Computed values

- Pt2Be2ZnS5 [I-4m2]: HSEsol energy relative to the most stable decomposition products 29 meV per atom
- RhUGe [P-62m]: r²SCAN cell volume per atom 18.9 Å³ per atom
- Cs4Pb5 [I4], start: r²SCAN: GW (G0W0@r2SCAN) calculated energy band gap 1.41 eV
- YRe3B4 [P63/m]: GGA-PBE volumetric mass density 12.66 g/cm³, energy relative to the most stable decomposition products 124 meV per atom, cohesive energy 6.92 eV/atom, electronic DOS g(EF) 0.25 per eV per atom
- BiF3 [Pnma]: r²SCAN volumetric mass density 7.94 g/cm³, energy relative to the most stable decomposition products -314 meV per atom, cohesive energy 3.84 eV/atom; vs experimental value: BiF3 (cubic D03 type, Fm-3m): density = 8.73 g/cm³; BiF3 (phase not stated): cohesive energy = 3.47 eV per atom (heats of formation)
- Cs2Co2O5 [C2/m]: r2SCAN+U cell volume per atom 19.3 Å³ per atom
- tetragonal BiOBr [P4/nmm]: HSEsol E_form -1.16 eV/atom; vs experimental value: formation enthalpy = -297 kJ/mol
- BiCaLi [F-43m]: GGA-PBE calculated direct band gap 0.90 eV